Computed values

Within DFT (r2SCAN), tetragonal BiMgRb(100) surface (P4/nmm, No. 129) (film thickness 9.9 Å) is found to have a surface formation energy of 0.4 J m⁻². A V(P)⁰ center (site 3 of 3) in monoclinic In₅N₂P₃ (Cm, No. 8) (30-site supercell, all Δμ = 0 relative to the elemental phases) was studied in DFT (r2SCAN), where its defect formation energy equals 2.2 eV. A vanadium substitutional in tetragonal Al (I4/mmm, No. 139) (1/36 substitution) was studied in DFT-PBEsol, where its ΔE_sub equals -0.5 eV. tetragonal Ag₈Pt(001) surface (I4/mmm, No. 139) (film thickness 4.0 Å) was studied in DFT (r2SCAN) (remark: doubtful), where its WF equals 4.6 eV. Within DFT (r2SCAN), orthorhombic Ti₃Ni₄Ge₂SnSi (Imm2, No. 44) is found to have a calculated band-gap energy of 0.0 eV. Within r²SCAN+rVV10, a Sb(Bi) center in tetragonal Bi₂Mn₂Ba (I4/mmm, No. 139) (1/10 substitution) (remark: not the ground state; doubtful: it includes the strain energy of another functional's geometry) is found to have a ΔE_sub of -0.4 eV. Within DFT (LDA), cubic Tl₃Eu (Pm3̄m, No. 221) is found to have a DOS within ~0.2 eV of EF of 0.828 states/eV per atom, an average Fermi velocity of 5.441 10⁵ m/s, a spin polarisation near the Fermi level of 31.02 % and a maximum atom-resolved spin moment of 6.725 Bohr magnetons. A neutral Sc vacancy (site 3 of 3) in Sc5AlN6 (Pmmm) (48-atom cell) was studied in DFT (LDA) (remark: doubtful), where its net spin magnetisation per cell equals 0.467 Bohr magnetons and its maximum atom-resolved spin moment equals 0.060 Bohr magnetons.